{"compound": "BeAl2SiN4", "space_group": "Pc", "method": "diffusion Monte Carlo on cohesion (with LDA's fixed nodes, against r2SCAN)", "correction by diffusion Monte Carlo to the cohesive energy [eV per atom]": -0.01}
{"compound": "RbScO2", "space_group": "P63/mmc", "method": "r2SCAN meta-GGA", "shear modulus [GPa]": 63, "Young's modulus [GPa]": 158}